Calculated properties

amorphous InGaZnO4 generated with a cooling rate of 3 K/ps, In atom (bonded to 5 O; 2.78 Å from the defect) at an O vacancy (charge +2; the missing O was bonded to 2 In, 1 Ga and 1 Zn; nearest metals Zn at 2.0 Å, In at 2.4 Å, Ga at 2.6 Å, In at 2.8 Å and Zn at 3.2 Å) / r²SCAN (remark: not checked against measurements; a learned potential made the glass; without the cell's charged background, about 0.2 eV higher per unit of positive charge; with the core hole its sign may differ) / initial-state indium 1s core-electron binding energy minus its mean value in the film without defects 0.47 eV / defect-induced initial-state shift in the In 1s binding energy of the same atom 0.01 eV